Computed values

r²SCAN run on Si2Se (space group Cmcm) finished: formation enthalpy = -0.20 eV atom⁻¹
r²SCAN run on rhombohedral Zr₂NiGa₃ (space group R-3m, rhombohedral) finished: formation enthalpy = -0.61 eV atom⁻¹
r²SCAN run on Gd2MgPtO6 (space group P21/c) finished: formation enthalpy = -2.72 eV atom⁻¹
r²SCAN run on wülfingite (zinc hydroxide) finished: formation enthalpy = -1.28 eV atom⁻¹; vs measured: formation enthalpy -641.9 kJ/mol, or -1.331 eV/atom (single crystal, 298 K)
r²SCAN run on CaSc2O4 (space group Pnma) finished: formation enthalpy = -3.69 eV atom⁻¹
r2SCAN+rVV10 run on RbPSe3 (space group P3121) finished: formation enthalpy = -0.64 eV atom⁻¹
r²SCAN run on Sc4NiGe8 (space group Pmm2) finished: formation enthalpy = -0.58 eV atom⁻¹
r2SCAN+rVV10 run on cubic Cs₂TlMgBr₆ (space group Fm-3m, cubic) finished: formation enthalpy = -1.54 eV atom⁻¹
r²SCAN run on rhombohedral La₂C (space group R-3m, rhombohedral) finished: formation enthalpy = -0.22 eV atom⁻¹
r²SCAN run on monoclinic Pd₃Te₄ (space group C2/m, monoclinic) finished: formation enthalpy = -0.34 eV atom⁻¹
r²SCAN run on trigonal KIr₂O₆ (space group P-31m, trigonal) finished: formation enthalpy = -0.99 eV atom⁻¹
r²SCAN run on monoclinic Sc₅O₅N (space group C2/m, monoclinic) finished: formation enthalpy = -3.30 eV atom⁻¹
r²SCAN run on orthorhombic PtGeS (space group Pca2₁, orthorhombic) finished: formation enthalpy = -0.68 eV atom⁻¹
r²SCAN run on Tc2Si (space group Pnma) finished: formation enthalpy = -0.27 eV atom⁻¹
r²SCAN run on Ce5Ti2O12 (space group C2/m) finished: formation enthalpy = -3.67 eV atom⁻¹
r²SCAN run on tetragonal Li₂PdH₂ (space group I4/mmm, tetragonal) finished: formation enthalpy = -0.46 eV atom⁻¹